Computed values

a free-standing (100) film of 6 cation layers cut from polar orthorhombic (Pca21) HfO2, polar axis c, 1×2 cell, bare, doped with 1 Al for Hf and 1 F for O per 51 Å² cell, dopants in the outermost cation layer by one-shot HSE06 on r2SCAN+rVV10 orbitals and geometries (remark: not checked against measurements) → solution energy (taking up corundum and HF and giving off monoclinic HfO2 and H2O) -1.615 eV per Al